Formula & Space group & Theory & Plasma energy [eV] & Root-mean-square Fermi velocity [×10⁵ m/s] & Resistivity–mean free path product (ρλ) [×10⁻¹⁶ Ω m²] & Minimum unscreened plasma frequency [eV] & Maximum Drude plasma frequency [eV] & ρλ product along the best axis [×10⁻¹⁶ Ω m²] \\
\hline
Pd12Ag3Sb & P4/mmm & r2SCAN & 4.14 & 3.29 & 12.0 & 3.87 & 4.27 & 11.4 \\
ScW & P4/nmm & r2SCAN & 3.57 & 3.77 & 15.7 & 2.25 & 4.07 & 12.4 \\